DFT results

Calculations on InAlB2P4 (P3m1) with r2SCAN meta-GGA yield a ρ_calc of 3.507 g cm⁻³, a mean nearest-neighbour distance of 2.127 Å, a lattice constant a of 3.578 Å, a c of 12.27 Å and an average In-site bond length (4 nearest neighbors) of 2.432 Å.

With r2SCAN+D3(BJ), we obtain for CS2 (Cmce) ((001) plane strained biaxially by -0.8%) a computed electronic band gap of 3.26 eV.

Calculations on Mg2HfAl intermetallic (P4/mmm) with HSEsol yield a density of states within about 0.2 eV of the Fermi energy of 0.323 states/eV per atom and an average electron speed at the Fermi level of 6.676 10⁵ m/s.

Calculations on Sc3Cu4 (I4/mmm) (+1.6% biaxial strain in the (001) plane) with r2SCAN meta-GGA yield a volume per atom of 16.5 Å3/atom.